r2SCAN+rVV10//rev-vdW-DF2 predicts that the reaction Al(N(CH3)2)2* + Ta(CH3)3Cl2* → Al(N(CH3)2)2Cl* + Ta(CH3)3Cl* on Al-terminated Al3Ta(110) (remark: this method puts whole depositions too far uphill; an adsorbed state has a lower form, perhaps behind a barrier) has a reaction energy (each species adsorbed separately) of -2.59 eV.
rev-vdW-DF2 gives the reaction Ta(N(CH3)2)3(NH)* + H* → Ta(N(CH3)2)2(NH)* + HN(CH3)2* on N-terminated ε-TaN(10-11) (remark: this method puts whole depositions too far uphill) a reaction energy (each species adsorbed separately) of -0.02 eV.
RPBE//rev-vdW-DF2 gives MoO(OH)Br2(ads) → MoOBr2(ads) + OH(ads) on Mo(321) (remark: this method puts whole depositions too far uphill; a pose with a barely broken bond is lower) a reaction energy (each species adsorbed separately) of -0.61 eV.
rev-vdW-DF2 on r2SCAN+rVV10 geometries predicts that the reaction Si-CH3 + HF → Si-F + CH4 of one molecule with one Si-CH3 bond in porous low-k organosilicate glass (SiCOH) with two methyl groups per three Si atoms (simulated as Si27C18O45H54) (representative scissile bond of 1.84 Å, attacked Si center bearing 3 O and 1 C, departing C bearing 3 H and 1 Si, angled 111°, 111° and 111° from that bond) (remark: the same calculation in r2SCAN+rVV10 missed its lab check on reaction energies; the glass is a bond-switching model) has a reaction energy (from the free gas and the empty glass, with the by-product removed to the gas, negative if favourable) of -1.32 eV.
r2SCAN+rVV10//rev-vdW-DF2 predicts that the reaction AlCpCl* → Al(Cp)* + Cl* on Al-terminated Al3Ti(110) (remark: this method puts whole depositions too far uphill) has a reaction energy (each species adsorbed separately) of 0.20 eV.
RPBE//r2SCAN+rVV10 predicts that the reaction CoCp(CO)2 → Co(C5H5)(CO)* + CO* (dissociative adsorption) on Ru(0001) clean surface (1.01 nm² surface cell) (remark: not checked against measurements) has a reaction energy (from the separated reactants to the product) of -1.75 eV and a reaction energy (from the separated reactants to the product, at the best site found) of -2.01 eV.
r2SCAN+rVV10//rev-vdW-DF2 predicts that the surface reaction SiH2F2(ads) → SiHF2(ads) + H(ads) on C49-TiSi2(021) with Si termination (lattice parameters a < c < b) (remark: not checked against measurements) has a reaction energy (each species adsorbed separately) of -1.06 eV.
r2SCAN+rVV10 predicts that the reaction BuPO3H2 → O2P(OH)Bu* + H* (by O-H scission; BuPO3H2 = butylphosphonic acid) on amorphous HfO2 with 6.7 OH/nm² (1.19 nm² supercell) (remark: not checked against measurements; one patch of a glass that a learned potential made) has a reaction energy (from the separated reactants to the adsorbed products) of -2.30 eV.
optB88-vdW//rev-vdW-DF2 gives the surface reaction CH3CH2CH2C(a) → CH3CH2CHC(a) + H(a) on the Si termination of TiSi(210) (unit cell axes b < c < a) (remark: not checked against measurements) a reaction energy (each species adsorbed separately) of 0.26 eV.
optB88-vdW//rev-vdW-DF2 gives the reaction Cu(dmap)* + O* → Cu(CH3N(CH3)CH2C(CH3)O)* + OH* on Cu(111) (dmap: 1-dimethylamino-2-propoxide) (remark: this method puts whole depositions too far uphill) a reaction energy (each species adsorbed separately) of -0.19 eV.
RPBE//r2SCAN+rVV10 gives the reaction PH2* → PH* + H* (decomposition of an adsorbed fragment; the group's H moves to a surface Si atom that is two bonds from its site, and its P atom bonds to a surface Ge atom that is two bonds from its site) at the two atoms of one dimer (Si-PH2 and Si-H) on otherwise clean Si0.5Ge0.5(001)-2×1, strained to the lattice of Si (−2.0%) (2.36 nm² cell) (remark: not checked against measurements; one random arrangement of the alloy; the reference surface relaxed to a lower form) a reaction energy (to the product, at the best site found) of 0.02 eV.
PBE0-D3(BJ) on r2SCAN+rVV10 geometries gives the reaction Si-CH3 + H2O → Si-OH + CH4 of one molecule with one Si-CH3 bond in amorphous SiC:H with a hydrogen content of 42 at.% (simulation cell Si40C44H60) (at a representative 1.88 Å Si–C bond, with the attacked Si coordinated by 4 C, and the leaving C by 3 H and 1 Si at 106°, 108° and 120° to that bond) (remark: the same calculation in r2SCAN+rVV10 missed its lab check on reaction energies; the glass is a bond-switching model) a reaction energy (from the free gas and the empty glass, with the by-product removed to the gas, negative if favourable) of -1.09 eV.
rev-vdW-DF2 gives the reaction C2H4* → CH2CH* + H* on Si-terminated tetragonal MoSi2(112) (remark: not checked against measurements) a reaction energy (each species adsorbed separately) of 0.19 eV.
optB88-vdW//r2SCAN+rVV10 predicts that the reaction OctPO3H2 → C8H18O3P* + H* (by O-H scission, with the H going to the surface's N; OctPO3H2 = octylphosphonic acid) on bare TiN(100) (1.78 nm² cell) (remark: not checked against measurements) has a reaction energy (from the separated reactants to the adsorbed products) of -2.87 eV.
RPBE//rev-vdW-DF2 predicts that the loss of one H atom from adsorbed SiH2Br to the W(110) surface, leaving SiHBr* and H* (remark: not checked against measurements) has a reaction energy (each species adsorbed separately) of -0.44 eV.
RPBE//rev-vdW-DF2 gives the reaction Cu(CH3N(CH3)CH2CH(CH2)O)(dmap)* → Cu(dmap)* + CH3N(CH3)CH2CH(CH2)O* on Al-terminated θ-CuAl2(001) (dmap: 1-dimethylamino-2-propoxide) (remark: this method puts whole depositions too far uphill; a bond is so stretched that an adsorbate may be little more than its pieces; the surface itself rearranges) a reaction energy (each species adsorbed separately) of -1.45 eV.
r2SCAN on r2SCAN+rVV10 geometries predicts that the reaction Y-O + HF → Y-F + H-O of one molecule with one Y-O bond in a-Y2O3 (lowest obtained in a survey of bonds of the same type) (remark: the same calculation in r2SCAN+rVV10 missed its lab check on reaction energies; a learned potential made the glass; the search is unsure in glasses with a metal; the attacked bond doesn't fully break) has a reaction energy (from the free gas and the empty glass, negative if favourable) of -2.34 eV.
r2SCAN+rVV10//rev-vdW-DF2 predicts that the reaction ScCp2* + AlH(CH3)2Cl* → ScHCp2* + Al(CH3)2Cl* on Al/Sc-terminated Al3Sc(111) (remark: this method puts whole depositions too far uphill) has a reaction energy (each species adsorbed separately) of -0.20 eV.
r2SCAN+rVV10//rev-vdW-DF2 gives the reaction MoO* → Mo* + O* on Mo/N-terminated β-Mo2N(001) (remark: this method puts whole depositions too far uphill) a reaction energy (each species adsorbed separately) of 0.90 eV.
r2SCAN+rVV10 predicts that the reaction C=C + HF → C(F)-CH of one molecule with one C=C bond in a-C:H (36 at.% H, C96H54) (lowest obtained in a survey of bonds of the same type) (remark: this method missed its lab check on reaction energies; the glass is a bond-switching model) has a reaction energy (from the free gas and the empty glass, negative if favourable) of -1.34 eV.
r2SCAN+rVV10//rev-vdW-DF2 gives the reaction SiCl4* → SiCl3* + Cl* on Ru/Si-terminated CsCl-type RuSi(110) (remark: not checked against measurements) a reaction energy (each species adsorbed separately) of -1.01 eV.
HSE06-D3(BJ)//r2SCAN+rVV10 predicts that the reaction O-H* + MoCl5 → O-MoCl4* + HCl at a full inhibitor layer of CF3C2H4SH (bound by CF3C2H4SH + OH* → C3H4SF3* + H2O; 2.7 per nm²), less one molecule per cell, on amorphous Al2O3 with 7.2 OH/nm² (1.11 nm² supercell) (remark: not checked against measurements; one patch of a glass that a learned potential made; the slab has a lower form) has a reaction energy (from the separated reactants to the adsorbed products) of -1.33 eV and a reaction energy (from the separated reactants to the separated products) of -0.92 eV.
optB88-vdW//r2SCAN+rVV10 predicts that the reaction RuO4 → RuO4 (which only trades O with the surface, and is left with no bond to it) on a-SiO2 (F coverage: 4.1 nm⁻²) (1.45 nm² supercell) (remark: not checked against measurements; a product has no bond to the surface, and might desorb; one patch of a glass that a learned potential made; other bonds change too; the slab has a lower form) has a reaction energy (from the separated reactants to the adsorbed products) of -0.37 eV.
rev-vdW-DF2 gives the reaction Ir(cod)(Cp)* + O* → Ir(cyclo[CCHCHCHCH])(cod)* + OH* on Ir(211) (cod: 1,5-cyclooctadiene) (remark: this method puts whole depositions too far uphill) a reaction energy (each species adsorbed separately) of -2.99 eV.
RPBE//rev-vdW-DF2 gives the reaction AlH(N(CH3)2)2* → Al(N(CH3)2)2* + H* on Al-terminated γ-TiAl(110) (remark: this method puts whole depositions too far uphill) a reaction energy (each species adsorbed separately) of -0.31 eV.
RPBE//rev-vdW-DF2 predicts that CHOH(ads) → HCO(ads) + H(ads) on IrAl(110) with mixed Al/Ir termination (remark: not checked against measurements) has a reaction energy (each species adsorbed separately) of -0.52 eV.
HSE06-D3(BJ)//r2SCAN+rVV10 gives the reaction OH* + aniline → NHPh* + H2O (surface group's replacement) on hydroxylated wurtzite ZnO(0001) with 5.6×10¹⁴ cm⁻² bridging OH groups (1.08 nm² surface cell) (remark: not checked against measurements; the polar slab has an unscreened field) a reaction energy (from the separated reactants to the separated products, at the best site found) of -0.33 eV.
optB88-vdW//rev-vdW-DF2 gives CH3CO(ads) → CH3(ads) + CO(ads) on Rh(211) (remark: not checked against measurements) a reaction energy (each species adsorbed separately) of -0.56 eV.
HSE06-D3(BJ)//r2SCAN+rVV10 with a ωB97M-V cluster correction gives the reaction H* + H* → H2(g) (recombinative desorption) at neighbouring atoms of two dimers in one row (Ge-H and Ge-H) on H-covered Ge(001)-2×1 (2.56 nm² cell) (remark: not checked against measurements) a reaction energy (to the separated products) of 1.80 eV.
r2SCAN+rVV10 gives the reaction Cl* + H* → HCl(g) (recombinative desorption) at facing atoms of two dimer rows (Si-Cl and Si-H) on 2×1-reconstructed Si(001), otherwise H-terminated (2.36 nm² surface cell) (remark: not checked against measurements) a reaction energy (to the separated products) of 3.19 eV.
r2SCAN+rVV10 predicts that the reaction O-H* + Hf(NMe2)4 → O-Hf(NMe2)3* + HNMe2 (Hf(NMe2)4 = tetrakis(dimethylamido)hafnium) at a full inhibitor layer of butanethiol (bound by BuSH + OH* → C4H9S* + H2O; 3.1 per nm²) on amorphous Ta2O5 with 4.7 OH/nm² (1.27 nm² supercell) (remark: not checked against measurements; one patch of a glass that a learned potential made; the slab has a lower form) has a reaction energy (from the separated reactants to the adsorbed products) of -1.83 eV and a reaction energy (from the separated reactants to the separated products) of -1.38 eV.
r2SCAN+rVV10//rev-vdW-DF2 gives the reaction Rh(acac)2* → Rh(CH3C(O)CHC(CH2)O)(acac)* + H* on Si-terminated MnP-type RhSi(011) (axes b < a < c) (acac: acetylacetonate) (remark: this method puts whole depositions too far uphill) a reaction energy (each species adsorbed separately) of 0.34 eV.